(100)-oriented Si0.5Ge0.5 (2×1 reconstruction, starting termination of one H per dimer atom, subsequent HCl uptake of 0.8 nm⁻²), recoil ejection of Cl from the surface, Cl recoil perpendicular to and away from the surface, outermost site, 1 Cl–Si surface bond, cell area 1.22 nm², 0 K by r2SCAN molecular dynamics (remark: not checked against measurements) => critical recoil energy 4.88 eV, threshold recoil energy normalized to the frozen-atom removal energy 1.18
beta-Si3N4, vacancy–P defect pair (VN–PSi), net charge 0, at the N lattice position having 3 Si atoms 1.73 to 1.74 Å away by r2SCAN (remark: the vacancy's electrons may be shared out unevenly) => Bader charge of one Si atom 3.2 Å from the defect center 3.08 e, Bader charge of one N atom 3.2 Å from the defect center -2.30 e, Bader charge of one Si atom 3.5 Å from the defect center 3.09 e, Bader charge of one Si atom 3.7 Å from the defect center 3.09 e, Bader charge of one N atom 3.7 Å from the defect center -2.31 e, Bader charge of one N atom 3.8 Å from the defect center -2.32 e
amorphous indium gallium zinc oxide with an atomic ratio of In:Ga:Zn = 1:1:4, Zn atom (neighbours O at 1.95, 1.96 and 1.97 Å; nearest metal Zn at 2.84 Å; 2.08 Å from the defect) with the most spin in its sphere at an O vacancy (charge +1; the missing O was bonded to 4 Zn; nearest metals Zn at 1.9 Å, Zn at 2.1 Å, Zn at 2.3 Å, Zn at 3.1 Å and In at 3.5 Å) by LAK on r2SCAN geometries (remark: a learned potential made the glass; this form is never the stable one in HSE06) => local s spin magnetization inside the PAW sphere 0.055 electrons, p-electron spin moment of the atom within its PAW sphere 0.054 electrons, d component of the site-projected spin magnetisation (PAW sphere) -0.001 electrons
interstitial N at the Σ3 (111)[1-10] symmetric tilt grain boundary in bcc Mo, one N atom per 0.17 nm² of boundary, pulled along its normal at 0 K with the lateral lattice held, 30-site bicrystal 4.5 Å across at its narrowest with boundaries 14 Å apart, strain counted from the clean bicrystal's length by r2SCAN (remark: a rearranged structure's, as it gave way in part first, so it may depend much on the loading steps) => distance between the Mo-N neighbours that the load stretches most (at the highest stress) 3.37 Å, radius of the largest void, to the nearest nucleus (at the highest stress) 2.2 Å, largest lateral slip between neighbouring atoms (at the highest stress) 0.7 Å